Computed values

Crystal, Space group, Method, Result
C6H6CdN4O4, P-1, r2SCAN+rVV10, elastic stiffness constant C11 24.0 GPa; elastic stiffness constant C12 6.7 GPa; elastic stiffness constant C13 14.4 GPa; elastic stiffness constant C22 34.7 GPa; elastic stiffness constant C23 16.8 GPa; elastic stiffness constant C33 68.5 GPa
Cl₆KPbRh, "P-31c, #163", r2SCAN+rVV10, formation energy from the elements -1.36 eV per atom